Sn2Ge3SiN8 in R3m, +1.5% uniaxial strain parallel to [0001]; r2SCAN (remark: doubtful: two programs disagree under PBEsol); c-axis lattice thermal conductivity at room temperature 8.864 W/m-K
Al6PAs5 in P-4m2; r2SCAN (remark: doubtful: two programs disagree under PBEsol); c-axis lattice thermal conductivity at room temperature 40.17 W/m-K
MgTl2Se4 in P-42m; r2SCAN (remark: doubtful: two programs disagree under PBEsol); c-axis lattice thermal conductivity at room temperature 2.329 W/m-K
CdHg2S3 in P3m1; PBEsol (remark: doubtful: two programs disagree under PBEsol); c-axis lattice thermal conductivity at room temperature 1.440 W/m-K